{"compound": "thortveitite-type Sc2Ge2O7", "space_group": "C2/m", "system": "Cu at the Ge position, 1 in 8", "method": "DFT (PBEsol)", "total magnetization of the cell [μ_B]": 1, "largest atomic spin magnetic moment [μ_B]": 0.327}
{"compound": "Ta2NiAl3", "space_group": "P63/mmc", "system": "(10-10) surface, 8.8 Å film", "method": "DFT (PBEsol)", "average DOS within approximately ±0.2 eV of the Fermi level [states/eV per atom]": 0.686}